Calculations on the aqueous cleavage of the Si-N bond of SiF3-NHSiH3 (a cluster model of silicon nitride) by HF with HCl (3 further explicit waters, etchant at 1 mol/L, its parts already together, associative path) with LC-ωPBE-D3(BJ)/SMD//B3LYP-D4 (remark: this method missed its lab check) yield a relative Gibbs free energy of transition state 4 at 25 °C (Si–N bond cleavage and H transfer, separated reactants = 0) of 19.1 kJ mol⁻¹ and a product-complex free energy at 25 °C, referenced to the free reactants of -58.5 kJ mol⁻¹.
With r2SCAN-D4/SMD//B3LYP-D4 with 12 explicit outer waters, we obtain for the aqueous equilibrium [Al(C2H3O2)(H2O)5]²⁺ ⇌ [Al(C2H3O2)(OH)(H2O)4]⁺ + H⁺ (ligand, in any protonation state: acetate) (remark: the same calculation in ωB97M-V/SMD missed its lab check; the method's mean absolute error on like measurements is 2.6 log units) an acid dissociation exponent at 25 °C of 1.8.
With TASK on r2SCAN+rVV10 geometries, we obtain for a shorted FeCAP made of (111)-oriented Pca21 Hf0.5Zr0.5O2 and Ru(0001) electrodes (6 cation planes thick, ordered alloy, hcp Ru strained to fit the film, abrupt single-domain model, polarization counted from cubic fluorite, with 1 O added for each outermost cation at its top interface, polarized away from the top interface) (remark: not checked against measurements) an out-of-plane E-field in the film (negative if depolarizing) of -4.9 MV/cm.
Calculations on V_Al in wurtzite aluminium nitride (#186) (charge 0, spin 3/2, about C3v symmetry, nucleus: Al with 4 N at 1.89 to 1.91 Å, 5.94 Å from the atom with the most spin) with DD-PBE0 on HSE06 geometries yield a ²⁷Al quadrupolar coupling constant of 2.73 MHz and a net spin within the atom's Voronoi cell of -0.001 electrons.
With scalar-relativistic r2SCAN, we obtain for a single gas-phase pair of neutral Ge and In atoms (lowest electronic state found) a HOMO energy at 1.4 Å of -5.50 eV, a HOMO energy at 1.5 Å of -5.32 eV, a HOMO energy at 1.6 Å of -5.15 eV, a HOMO energy at 1.8 Å of -4.84 eV, a HOMO energy at 2 Å of -4.48 eV and a HOMO energy at 2.2 Å of -4.69 eV.
With HSE06 on r2SCAN geometries, we obtain for an In atom (bonded to 5 O; 3.72 Å from the defect) at interstitial H (charge +1; as a hydroxyl; nearest metals Ga at 2.3 Å, In at 2.5 Å, Ga at 2.7 Å, Ga at 2.8 Å and In at 3.1 Å) in amorphous oxide of In and Ga in the atomic ratio 1:2 (remark: such values missed their lab check, which had only other elements; a learned potential made the glass) a ¹¹⁵In nuclear quadrupole coupling constant (C_Q) of 372 MHz.
With rev-vdW-DF2//r2SCAN+rVV10, we obtain for the reaction BuSH → SBu* + H* (by S-H scission; BuSH = butanethiol) on adsorbate-free amorphous HfO2 (1.19 nm² cell) (remark: not checked against measurements; one patch of a glass that a learned potential made) a ΔE_rxn (separated reactants → adsorbed products, surface annealed) of -1.95 eV.
With r2SCAN meta-GGA, we obtain for an O atom (bonded to 1 In and 2 Ga; 3.95 Å from the defect) at interstitial H (charge +1; as a hydroxyl; nearest metals Ga at 2.5 Å, Ga at 2.5 Å, Ga at 2.7 Å, Ga at 2.7 Å and Ga at 2.8 Å) in amorphous phase of In-Ga-Zn-O with 1:4:1 cation stoichiometry (remark: not checked against measurements; a learned potential made the glass; without the cell's charged background, about 0.2 eV higher per unit of positive charge; with the core hole its sign may differ) an initial-state ΔBE(O 1s) vs. the O mean in the defect-free film of 0.28 eV and an O 1s binding energy shift without final-state effects, relative to the same atom in the absence of the defect of 0.01 eV.
Calculations on the reaction Mo(N(CH3)2)2* + O* → Mo(CH3NCH2)(N(CH3)2)* + OH* on Mo(110) with rev-vdW-DF2 (remark: this method missed its lab check) yield an activation energy E_a (reference: reactants adsorbed separately) of 1.53 eV.
With CCSD(T)//ωB97X-D3(BJ), we obtain for the gas-phase dissociative ionization e⁻ + GeHMe2 → GeHMe⁺ + CH3 + 2 e⁻ (remark: not checked against measurements) a thermochemical threshold E_th(0 K) of 10.57 eV.
With ωB97M-V//r2SCAN+rVV10 with a CCSD(T) cluster correction, we obtain for the reaction O-InMe2* + H2O + H2O → O-InMe(OH)* + CH4 + H2O (co-reactant's ligand exchange; following O-H* + InMe3 → O-InMe2* + CH4; the grafted In is bonded to one O and one OH of the surface) on low-cristobalite SiO2(101) with 4.9 single silanol groups per square nanometre (1.63 nm² cell) (remark: not checked against measurements) a coadsorption energy E_co-ads of both molecules before they react, negative if bound of -1.22 eV, an energy of reaction between isolated reactants and isolated products of -0.71 eV, a pre-desorption reaction energy, from separated reactants to adsorbed products of -1.86 eV and a total desorption energy of the two gaseous products of 1.15 eV.
With PBE0-D3(BJ)//ωB97X-D3(BJ), we obtain for the gas-phase dissociation TiCl3(NEtMe) → TiCl2(NEtMe) + Cl (remark: not checked against measurements) a ΔE_diss(0 K) of 4.11 eV.
Calculations on the 96 O atoms in a-InGaZnO4 (cooling rate 3 K/ps) (defect-free, quenched sample 8) with r2SCAN meta-GGA (remark: such values missed their lab check; a learned potential made the glass) yield a mean abs(C_Q) of O-17 over all sites of 3.33 MHz, a mean absolute ¹⁷O quadrupolar coupling constant C_Q over the 37 sites coordinated by 3 metal atoms of 4.53 MHz and a mean absolute ¹⁷O quadrupolar coupling constant C_Q over the 58 sites coordinated by 4 metal atoms of 2.55 MHz.
With ωB97X-D3(BJ), we obtain for gaseous CoCp(NH3) (name: ammine(cyclopentadienyl)cobalt) a zero-point vibrational energy (ZPVE) of 3.298 eV.
Calculations on a single Cu adatom on θ-TaN(0001), with a full layer of NH in the places of the next N with rev-vdW-DF2 (remark: the same calculation in r2SCAN+rVV10 missed its lab check on metal adatoms; an idealized termination) yield a ΔE_ads from the free atom (negative = exothermic) of -1.546 eV.
Calculations on the reaction Ir(hfac)(CO)* → Ir(CO)* + hfac* on Ir(111) (hfac: hexafluoroacetylacetonate) with rev-vdW-DF2 (remark: this method puts whole depositions too far uphill) yield an energy change of the surface reaction, each species adsorbed on its own of 0.27 eV.
With rev-vdW-DF2, we obtain for an ordered monolayer of the carboxylic acid C13H26O2 (R-COOH → RCOO* + ½ H2, R = dodecyl) on bare Ru(0001) surface (4.54 molecules per nm², 2 per cell) (remark: not checked against measurements) a monolayer formation energy per molecule from the uncoated substrate and the vapor (negative values favorable) of -2.33 eV, an area-normalized reaction energy with respect to the uncoated substrate and the vapor (negative values favorable) of -10.6 eV/nm² and a substrate work function before coating of 5.34 eV.
Calculations on attack by HF2⁻(aq) on the SiON model cluster Si(NHSiH3)(OSiH3)(OH)-OSiH3 with rupture of the Si–O bond (3 further explicit waters, etchant at 1 mol/L, associative path) with r2SCAN-D4/SMD//B3LYP-D4 (remark: this method missed its lab check; in ωB97M-V/SMD it lies below a neighboring minimum, so is no barrier from that side; the vibrations don't confirm a saddle) yield a TS2 free energy referenced to the free reactants (H-transfer step, T = 25 °C) of 21.6 kJ mol⁻¹.
With RPBE//rev-vdW-DF2, we obtain for the reaction Rh(acac)(cod)(g) + 63/2 O3(g) → Rh(s) + 11 CO2(g) + 2 CO(g) + 63/2 O2(g) + 19/2 H2O(g) (acac: acetylacetonate, cod: 1,5-cyclooctadiene) (remark: this method missed its lab check, putting depositions too far uphill) a ΔE_el for the reaction of -109.01 eV, a free energy of reaction, ΔG_r, at 200 °C and a partial pressure of 1 bar for each gas of -123.95 eV, a free energy of reaction, ΔG_r, at 300 °C and a partial pressure of 1 bar for each gas of -127.13 eV and a free energy of reaction, ΔG_r, at 400 °C and a partial pressure of 1 bar for each gas of -130.24 eV.
With HSE06 on r2SCAN+rVV10 geometries, we obtain for monoclinic P21/c Hf0.5Zr0.5O2 with 6.25% Sn substitution on the cation sublattice and 3.12% uncompensated vacancies on the O sublattice (stress-free, one quasi-random Hf15Zr15Sn2O62 cell) (remark: not checked against measurements) a ΔE relative to the polar Pca2_1 phase of -41.8 meV per formula unit.
With RPBE, we obtain for Mg(0001) with a single Mg adatom (remark: the same calculation in r2SCAN+rVV10 missed its lab check on barriers) a hopping diffusion barrier E_hop along the lowest-barrier direction of 0.016 eV.
Calculations on the dissociative (e,2e) reaction of gas-phase GeCl2(NH2)2 leading to neutral GeCl(NH2)2 and the Cl⁺ ion with CCSD(T)//ωB97X-D3(BJ) (remark: not checked against measurements) yield a thermochemical threshold E_th(0 K) of 17.06 eV.
With GGA-PBEsol, we obtain for randomly placed B atoms on Si sites in NiSi (Pnma) (3.1 per 100 lattice sites, or 6% of the Si sites) a root-mean-square displacement of atoms from their ideal lattice positions of 0.09 angstrom and a largest principal strain against the perfect crystal at equal volume (in any cell, uncertain by up to 2 points) of 2.1 %.
With GGA-PBEsol, we obtain for the band of the bend of OH bonded to three Zn (the lower in wavenumber of 2 such; one mode per cell) on ZnO(0001) (wurtzite, hydroxylated, bridging OH 5.6/nm²) (1.1 nm² cell) (remark: not checked against measurements; the slab has an unscreened polarization field; rough, from few k-points) an in-plane IR intensity per cell (x + y) of 840 km/mol.